Simulation summary

Zr2HfInN4 (space group P2/m)
functional: SevenNet-l3i5 (machine-learned potential)
VRH shear modulus G: 85.38 GPa
modulus of elasticity (Hill average): 226.3 GPa
VRH Poisson's ratio: 0.325
polycrystalline longitudinal elastic wave velocity v_l: 6.114 km/s
transverse acoustic velocity v_T in polycrystalline form: 3.112 km/s
elastic-constant Debye temperature T_D: 447.1 K

NaCl-type CeS
functional: PET-OMat-S (machine-learned potential)
VRH shear modulus G: 40.87 GPa
modulus of elasticity (Hill average): 103.4 GPa
single-crystal elastic constant C11: 205.9 GPa
single-crystal elastic constant C12: 6.95 GPa
single-crystal elastic constant C44: 20.29 GPa
VRH Poisson's ratio: 0.265

Ag2Cs3I (space group P4/mmm)
functional: MACE-MPA-0+D3(BJ) (machine-learned potential)
VRH shear modulus G: 7.18 GPa
modulus of elasticity (Hill average): 17.59 GPa
single-crystal elastic constant C11: 20.09 GPa
single-crystal elastic constant C12: 6.16 GPa
single-crystal elastic constant C13: 6.44 GPa
single-crystal elastic constant C33: 17.59 GPa

GaAuClBr3 (space group P1)
functional: r²SCAN
VRH shear modulus G: 2.42 GPa
modulus of elasticity (Hill average): 6.22 GPa
VRH Poisson's ratio: 0.283
polycrystalline longitudinal elastic wave velocity v_l: 1.348 km/s
transverse acoustic velocity v_T in polycrystalline form: 0.742 km/s

CoNi3 (space group I4/mmm), on the lattice of PtNi3
functional: PET-OMat-S (machine-learned potential)
VRH shear modulus G: 65.31 GPa
modulus of elasticity (Hill average): 165.3 GPa
single-crystal elastic constant C11: 174.1 GPa
single-crystal elastic constant C12: 87.85 GPa
single-crystal elastic constant C13: 90.17 GPa
single-crystal elastic constant C33: 173.8 GPa

Cu5Ni6Ru (space group Immm)
functional: SevenNet-l3i5 (machine-learned potential)
VRH shear modulus G: 62.31 GPa
modulus of elasticity (Hill average): 167.0 GPa
VRH Poisson's ratio: 0.340
polycrystalline longitudinal elastic wave velocity v_l: 5.239 km/s
transverse acoustic velocity v_T in polycrystalline form: 2.577 km/s
elastic-constant Debye temperature T_D: 383.1 K

Zn6TeS5 (space group P31m)
functional: Stillinger-Weber (force field)
VRH shear modulus G: 28.76 GPa
modulus of elasticity (Hill average): 76.67 GPa
single-crystal elastic constant C11: 117.6 GPa
single-crystal elastic constant C12: 58.87 GPa
single-crystal elastic constant C13: 53.84 GPa
single-crystal elastic constant C33: 120.0 GPa

PdAgCuO4 (space group Imma)
functional: MACE-MPA-0 (machine-learned potential)
VRH shear modulus G: 19.94 GPa
modulus of elasticity (Hill average): 55.74 GPa
VRH Poisson's ratio: 0.397
polycrystalline longitudinal elastic wave velocity v_l: 4.234 km/s
transverse acoustic velocity v_T in polycrystalline form: 1.747 km/s
elastic-constant Debye temperature T_D: 254.2 K

Au5Ca (space group P6/mmm)
functional: PBEsol
VRH shear modulus G: 37.05 GPa
modulus of elasticity (Hill average): 100.8 GPa
single-crystal elastic constant C11: 172.8 GPa
single-crystal elastic constant C12: 86.38 GPa
single-crystal elastic constant C13: 91.04 GPa
single-crystal elastic constant C33: 212.2 GPa

In2ZrTi3C2 (space group P-3m1)
functional: PET-OMAD-S (machine-learned potential)
VRH shear modulus G: 83.08 GPa
modulus of elasticity (Hill average): 203.1 GPa
single-crystal elastic constant C11: 244.0 GPa
single-crystal elastic constant C12: 68.20 GPa
single-crystal elastic constant C13: 60.87 GPa
single-crystal elastic constant C33: 228.9 GPa

Mg3BN3 (space group P4/mmm)
functional: SevenNet-l3i5 (machine-learned potential)
VRH shear modulus G: 50.27 GPa
modulus of elasticity (Hill average): 130.8 GPa
single-crystal elastic constant C11: 226.9 GPa
single-crystal elastic constant C12: 27.18 GPa
single-crystal elastic constant C13: 51.89 GPa
single-crystal elastic constant C33: 282.2 GPa

HgZnSeTe (space group C2), P1 order with 50% unlike pairs
functional: MACE-MPA-0+D3(BJ) (machine-learned potential)
VRH shear modulus G: 15.32 GPa
modulus of elasticity (Hill average): 41.52 GPa
highest zone-center phonon frequency of the computed cell: 198.4 cm-1
relative energy E_rel (reference: Cc ordering): 13.66 meV atom⁻¹
VRH Poisson's ratio: 0.355
polycrystalline longitudinal elastic wave velocity v_l: 3.159 km/s

Zn2Al2S2Se3 (space group P-3m1)
functional: PET-MAD-S 1.6+D3(BJ) (machine-learned potential)
VRH shear modulus G: 22.86 GPa
modulus of elasticity (Hill average): 58.73 GPa
single-crystal elastic constant C11: 112.4 GPa
single-crystal elastic constant C12: 43.15 GPa
single-crystal elastic constant C13: 17.13 GPa
single-crystal elastic constant C33: 59.20 GPa

AlNi2B2 (space group Cmmm)
functional: MACE-MPA-0 (machine-learned potential)
VRH shear modulus G: 62.60 GPa
modulus of elasticity (Hill average): 169.2 GPa
VRH Poisson's ratio: 0.351
polycrystalline longitudinal elastic wave velocity v_l: 6.776 km/s
transverse acoustic velocity v_T in polycrystalline form: 3.244 km/s
elastic-constant Debye temperature T_D: 517.1 K

NbY6S12 (space group R-3)
functional: MACE-MPA-0 (machine-learned potential)
VRH shear modulus G: 15.96 GPa
modulus of elasticity (Hill average): 43.87 GPa
single-crystal elastic constant C11: 80.59 GPa
single-crystal elastic constant C12: 55.35 GPa
single-crystal elastic constant C13: 41.24 GPa
single-crystal elastic constant C33: 87.97 GPa

CdI2-type ZrSe2, at 0.5 GPa
functional: LDA
VRH shear modulus G: 29.37 GPa
modulus of elasticity (Hill average): 71.44 GPa
single-crystal elastic constant C11: 115.9 GPa
single-crystal elastic constant C12: 24.19 GPa
single-crystal elastic constant C13: 13.17 GPa
single-crystal elastic constant C33: 63.46 GPa